NbIr₃Al₂ (P4/mmm) by DFT-r2SCAN → density of states within about 0.4 eV of the Fermi level 0.311 states/eV per atom
Ti₅In₂Bi (I4/mmm), Ag_In, 1 in 8 by DFT-PBEsol → density of states within about 0.4 eV of the Fermi level 1.048 states/eV per atom
Ti₄MoWP₄ (P4/m) by DFT-r2SCAN → density of states within about 0.4 eV of the Fermi level 0.547 states/eV per atom, shear modulus (Hill average) 108.8 GPa, Young's modulus (Hill average) 272.7 GPa, energy of mixing from Ti2WP2 and Ti2MoP2 in the P4/mbm structure -0.875 meV/atom, Poisson's ratio (Hill average) 0.253, longitudinal speed of sound in a polycrystal 6.848 km/s
Sc₄SiTe₃ (P2/c), S_Te (site 1 of 3), 1 in 12 by DFT (LDA) → density of states within about 0.4 eV of the Fermi level 0.476 states/eV per atom
Mg₃Ru₃Ga₂B (P-62m) by DFT-HSE06 → density of states within about 0.4 eV of the Fermi level 0.308 states/eV per atom
Pt₂In₃ (P-3m1), Tl_In (11-fold site), 1 in 18 by optB88-vdW → density of states within about 0.4 eV of the Fermi level 0.281 states/eV per atom
CaZnAl (C2/m), neutral O interstitial, 36-atom cell by DFT-r2SCAN → density of states within about 0.4 eV of the Fermi level 0.422 states/eV per atom
Ag3BiSe4 (Pmn21) by DFT-r2SCAN → density of states within about 0.4 eV of the Fermi level 0.510 states/eV per atom
AgCu₃Al₆ (P3m1) by SOGGA → density of states within about 0.4 eV of the Fermi level 0.277 states/eV per atom
ScPtAu (I4mm), Ti_Sc, 11.1% Ti by DFT-PBEsol → density of states within about 0.4 eV of the Fermi level 0.471 states/eV per atom
TaNbMo2 (P4/mmm) by DFT-PBEsol → density of states within about 0.4 eV of the Fermi level 0.689 states/eV per atom
SnPt₂S₂Se₄ (C2/m), Sn_Pt⁰, 27-atom cell by rVV10 (remark: doubtful: the average over energy may be far from the value at the Fermi level itself, and can even change the other way) → density of states within about 0.4 eV of the Fermi level 0.161 states/eV per atom
Pd₂Ni₂GeSi (P4mm), V_Pd⁰ (next to 4 Ge, 4 Ni, 4 Pd and 1 Si), 24-atom cell by DFT-HSE06 → density of states within about 0.4 eV of the Fermi level 0.176 states/eV per atom
MoAs (P3m1), neutral As interstitial, 36-atom cell by r2SCAN+D3(BJ) → density of states within about 0.4 eV of the Fermi level 0.436 states/eV per atom
HfPt₆Cu (P4/mmm) by DFT-HSE06 → density of states within about 0.4 eV of the Fermi level 0.615 states/eV per atom
Ca₆RuO₈ (Fm-3m), vanadium dopant on a Ru site, 1 in 4 by DFT-PBEsol → density of states within about 0.4 eV of the Fermi level 0.279 states/eV per atom, spin polarisation near the Fermi level -80.82 %, net spin moment of the cell 5 μB, largest spin moment on one atom 1.103 μB
Fe6Pt5Ni (Immm) by BEEF-vdW → density of states within about 0.4 eV of the Fermi level 0.728 states/eV per atom, spin polarisation near the Fermi level -38.70 %, largest spin moment on one atom 2.844 μB
TaSn₄Se₁₀ (P-3m1), Sb_Sn (site 2 of 2), 1 in 12 by rev-vdW-DF2 → density of states within about 0.4 eV of the Fermi level 0.233 states/eV per atom
Hf₆C₅ (R-3m), Nb_Hf (site 2 of 3), 1 in 18 by rMS-RPBEl → density of states within about 0.4 eV of the Fermi level 0.369 states/eV per atom
Ta₄Co₃ (P6/mmm), V_Ta⁰ (15-fold site), 28-atom cell by DFT-PBEsol → density of states within about 0.4 eV of the Fermi level 1.069 states/eV per atom
Y3Zn2Ga (P4/mmm), neutral Y-on-Zn antisite, 24-atom cell by DFT-HSE06 → density of states within about 0.4 eV of the Fermi level 0.696 states/eV per atom
CrPt₂Al (P4/mmm), V_Al⁰, 32-atom cell by DFT-PBEsol → density of states within about 0.4 eV of the Fermi level 0.673 states/eV per atom, spin polarisation near the Fermi level 43.03 %, net spin moment of the cell 28.47 μB, largest spin moment on one atom 3.151 μB
Sn₃Ge₃Si (Cm), V_Sn⁰ (site 4 of 6), 42-atom cell by HSE12 (remark: doubtful) → density of states within about 0.4 eV of the Fermi level 0.105 states/eV per atom
Ca2Pt3ZnSi4 (P-4m2), neutral Si vacancy (site 3 of 3), 40-atom cell by DFT-PBEsol → density of states within about 0.4 eV of the Fermi level 0.386 states/eV per atom
NiCuAl3 (P3m1) by MS-PBEl → density of states within about 0.4 eV of the Fermi level 0.200 states/eV per atom
Y₃Au₂Al₃ (P31m), Cd_Au, 1 in 6 by DFT-r2SCAN → density of states within about 0.4 eV of the Fermi level 0.639 states/eV per atom
YPd (P21/m) by DFT-HSE06 → density of states within about 0.4 eV of the Fermi level 0.527 states/eV per atom
ZrTiPt₂Si₂ (Pmc2₁), Ni_Pt (next to 2 Pt, 4 Si, 4 Ti and 2 Zr), 1 in 8 by OFR2 (remark: doubtful: the average over energy may be far from the value at the Fermi level itself, and can even change the other way) → density of states within about 0.4 eV of the Fermi level 0.381 states/eV per atom
Cu₄ZnCdO₈ (F-43m) by DFT-PBEsol → density of states within about 0.4 eV of the Fermi level 0.573 states/eV per atom, spin polarisation near the Fermi level 18.07 %, largest spin moment on one atom 0.731 μB, energy of mixing from Cu2ZnO4 and Cu2CdO4 in the Fd-3m structure 4.241 meV/atom
Ga₄N₃P (R3m), V_P⁰, 32-atom cell by OFR2 → density of states within about 0.4 eV of the Fermi level 0.130 states/eV per atom
La₅Si₃O (Fmmm), S_O, 1 in 4 by DFT-HSE06 (remark: doubtful: the cells may differ in a second way, such as a distortion that only some of them made, so their differences needn't come from the stated change) → density of states within about 0.4 eV of the Fermi level 0.627 states/eV per atom
WAlO4 (Cmmm), La substituting for W, 1 in 4 by DFT-r2SCAN (remark: doubtful: the average over energy may be far from the value at the Fermi level itself, and can even change the other way) → density of states within about 0.4 eV of the Fermi level 0.119 states/eV per atom